Simulation summary

Crystal & Space group & System & Theory & Density of states within about 0.2 eV of the Fermi level [states/eV per atom] \\
\hline
NiCu$_2$Al(11$\bar{2}$0) surface & R3m & 6.5 Å thick layer & r²SCAN & 0.557 \\
Ta$_2$WC$_3$(1 1 0) surface & I4/mmm & 8.8 Å thick layer & LDA & 0.451 \\